First-principles data

Task: estimate the r²SCAN+rVV10 result for an isolated AlN(110) slab of 9 cation planes built from the B1 (Fm-3m) phase (adsorbate-free) (remark: not checked against measurements).
Answer: tensile surface stress along the 2.85 Å in-plane lattice vector (compression negative) -8.57 N/m, surface stress σs perpendicular to the 2.85 Å cell vector (negative if compressive) 11.01 N/m and magnitude of the surface shear stress along the 2.85 Å cell edge 0.01 N/m